Simulation summary

With r²SCAN, we obtain for Y<sub>2</sub>Be<sub>3</sub>Si<sub>9</sub>O<sub>24</sub> (space group P6/m, #175) a cell volume per atom of 13.2 Å3/atom.